Simulation summary

Q: What does LDA give for Sr2SO5 in C2 (remark: doubtful: it includes the strain energy of another functional's geometry)?
A: The alloy formation enthalpy from the Aea2 parent compounds SrS3 and SrO3 is -297.1 meV/atom.